YMnCo$_{4}$ (F$\bar{4}$3m, No. 216), neutral Co$_{\mathrm{Y}}$ center, 24-atom cell; r2SCAN+rVV10 (remark: doubtful); net spin moment of the cell 43.28 μB
CoCrAs$_{2}$ (1 0 0) (Pmn2$_{1}$, No. 31), 6.9 Å film; GGA-PBEsol; surface energy 1.65 J/m2
Ir$_{2}$CoAl (P3m1, No. 156); GGA-PBEsol; formation energy -0.15 eV/atom
SnGe$_{3}$Se$_{8}$ (C2, No. 5), Te$_{\mathrm{Se}}$ center (site 4 of 4), 1 in 24; r2SCAN meta-GGA; lattice constant a 8.554 Å; lattice constant b 9.735 Å; lattice constant c 8.575 Å; mean distance from the doped site to its 2 nearest neighbours 2.650 Å; change in volume per atom 1.363 %